First-principles data

formula & space group & functional & shear modulus (Hill average) [GPa] & Young's modulus (Hill average) [GPa] & elastic constant C11 [GPa] & elastic constant C12 [GPa] & elastic constant C13 [GPa] & elastic constant C33 [GPa] \\
\hline
PdPt$_2$LaSi$_2$ & P$\bar{3}$m1 & PET-OMAD-S (machine-learned potential) & 43.58 & 118.7 & 235.6 & 146.7 & 97.86 & 167.8 \\
Ni$_2$HfCa & P4/mmm & SevenNet-0 (machine-learned potential) & 25.12 & 67.35 & 121.4 & 60.18 & 47.00 & 92.54 \\